First-principles data

Crystal  Space group  Case  Functional  Result
AlB2-type niobium diboride  -  substitutional Br on the B site, x_Br = 6.25%  LDA  density of states within about 0.4 eV of the Fermi level 0.350 states/eV per atom
MgTa2Pd9  P4/mmm  neutral N interstitial, 24-atom cell  PBEsol  density of states within about 0.4 eV of the Fermi level 0.316 states/eV per atom
PtPbAsO<sub>6</sub>  P312  -  PBEsol  density of states within about 0.4 eV of the Fermi level 0.397 states/eV per atom
TaMoS<sub>2</sub>Te<sub>2</sub>  Pm  -  LDA  density of states within about 0.4 eV of the Fermi level 0.581 states/eV per atom
Cr<sub>2</sub>Hf<sub>2</sub>C<sub>3</sub>  P-1  substitutional Mn on the Cr site, on 1 of 10 sublattice sites  BEEF-vdW  density of states within about 0.4 eV of the Fermi level 0.564 states/eV per atom; spin polarisation near the Fermi level -0.94 %; net spin moment of the cell 0.922 μB; largest spin moment on one atom 0.919 μB
Ta4W4Mo3  C2/m  -  MGGAC  density of states within about 0.4 eV of the Fermi level 0.536 states/eV per atom
Zr<sub>4</sub>GaGeC<sub>2</sub>  P-6m2  neutral Ge-site vacancy, 32 atoms per supercell  r2SCAN+SOC  density of states within about 0.4 eV of the Fermi level 0.387 states/eV per atom
1T-platinum(IV) selenide  -  substitutional Y on the Pt site, on 1 of 9 sublattice sites  OFR2  density of states within about 0.4 eV of the Fermi level 0.247 states/eV per atom
TaNb<sub>3</sub>As<sub>2</sub>P<sub>2</sub>  C2  substitutional Se on the P site, x_Se = 12.5%  r2SCAN  density of states within about 0.4 eV of the Fermi level 0.260 states/eV per atom
Cu<sub>8</sub>Pt<sub>3</sub>  C2/m  -  r2SCAN  density of states within about 0.4 eV of the Fermi level 0.337 states/eV per atom
Y<sub>2</sub>InSn<sub>2</sub>  P4/mbm  neutral In-site vacancy, 30 atoms per supercell  HSEsol  density of states within about 0.4 eV of the Fermi level 0.378 states/eV per atom
RhPdZnGa  P4mm  neutral Pd-on-Zn antisite defect, 32 atoms per supercell  r2SCAN+D3(BJ)-ATM  density of states within about 0.4 eV of the Fermi level 0.290 states/eV per atom